We ran r²SCAN on an O atom (bonded to 2 In and 1 Ga; 2.79 Å from the defect) at an O vacancy (charge 0; the missing O was bonded to 1 In and 3 Zn; nearest metals Zn at 1.5 Å, Zn at 1.6 Å, In at 2.0 Å, Zn at 3.1 Å and Ga at 3.6 Å) in a-In–Ga–Zn–O with cation ratio In:Ga:Zn = 2:1:2 (remark: such values missed their lab check; a learned potential made the glass) and found that its ¹⁷O NMR quadrupolar coupling parameter C_Q is 5.56 MHz and its asymmetry η$_{Q}$ of the quadrupole coupling tensor is 0.55.

We ran B2GP-PLYP-D3(BJ)//ωB97X-D3(BJ) on gaseous TaMe3 (name: trimethyltantalum) (remark: a ground state's spin is unsure) and found that its electronic energy difference (triplet minus singlet) is 0.08 eV.

When an interstitial H$_{2}$ molecule in amorphous In-Ga-Zn oxide (In:Ga:Zn = 1:1:2) (mean over near-void sites) is calculated with DD-PBE0 + transition-state theory with r²SCAN prefactors (remark: a learned potential made the glass; not checked against measurements), the log10 hop frequency per second over the lowest barrier taking H$_{2}$ to one H bonded to a metal plus a hydroxyl, charge 0, 100 °C is 5.5, the log10 hop frequency per second over the lowest barrier taking H$_{2}$ to one H bonded to a metal plus a hydroxyl, charge 0, 250 °C is 7.3 and the log10 hop frequency per second over the lowest barrier taking H$_{2}$ to one H bonded to a metal plus a hydroxyl, charge 0, 400 °C is 8.3.

When a single Au adatom at a B step (with a triangular microfacet) of Cu(111) is calculated with RPBE (remark: the same calculation in r2SCAN+rVV10 missed its lab check on metal adatoms), the adsorption energy at the step foot, relative to the free atom (negative = bound) is -2.893 eV.

We ran HSE06 ΔSCF on r²SCAN geometries on an O atom (neighbours Ga at 1.81 Å (which has 4 O), Zn at 1.97 Å (4 O), Zn at 2.00 Å (4 O); 2.54 Å from the defect) at interstitial H (charge -1; as H on metal; nearest metals Ga at 1.5 Å, Zn at 2.2 Å, Zn at 2.3 Å, Zn at 2.9 Å and Zn at 3.4 Å) in amorphous gallium zinc oxide with an atomic Ga:Zn ratio of 1:2 (remark: not checked against measurements; a learned potential made the glass; usually not the lowest form at this charge; without the cell's charged background, about 0.2 eV higher per unit of positive charge) and found that its O 1s binding energy relative to the average for oxygen in the defect-free film is -0.18 eV.

We ran rev-vdW-DF2//r²SCAN+rVV10 on Al2Me6 adsorbed on α-cristobalite SiO2(101) with 4.9 single silanols per nm² (molecular adsorption, coverage 0.61 nm⁻²) (remark: the same calculation in r2SCAN+rVV10 missed its lab check; partly dissociated, with a bond stretched by over 18%) and found that its E$_{slab}$+ads − E$_{slab}$ − E$_{ads}$,free is -0.62 eV.

When substitutional gallium on the silicon site in 4H-SiC (4H polytype, charge 0, spin 1/2, on the hexagonal site of Si, about C1 symmetry, nucleus: Si with 4 C at 1.87 to 1.90 Å, 4.86 Å from the atom with the most spin) is calculated with DD-PBE0 on HSE06 geometries, the spin-up minus spin-down electron count in the atom's Voronoi cell is 0.009 electrons.

When an O atom (bonded to 2 Ga and 2 Zn; 3.98 Å from the defect) at interstitial H (charge -1; as a hydroxyl; nearest metals Ga at 2.3 Å, Ga at 2.5 Å, In at 2.7 Å, In at 2.9 Å and Ga at 2.9 Å) in InGaZnO$_{4}$ quenched into the amorphous state at 3 K ps⁻¹ is calculated with r²SCAN (remark: such values missed their lab check; a learned potential made the glass; it may ionize in a larger cell; metals trap two of the electrons, and in HSE06 such forms are almost never as stable as charge +1; includes a lasting rearrangement of the glass), the ¹⁷O NMR quadrupolar coupling parameter C_Q is 3.41 MHz and the asymmetry η$_{Q}$ of the quadrupole coupling tensor is 0.24.